DFT results

formula	space group	functional	result
Mg2ScTaO6	P4/mmm	HSE03	theoretical smallest direct gap 2.931 eV
monoclinic ordered InSe₀.₅S₀.₅	#11	PBE+D3(BJ)	volume 24.6 Å³ per atom